Computed values

With r2SCAN, we obtain for W₅Mo₄(110) surface [I4/mmm] a vacuum work function of 4.66 eV.
Calculations on Hf₄NiGa(112) surface [P4/mcc] with r2SCAN yield a vacuum work function of 3.79 eV.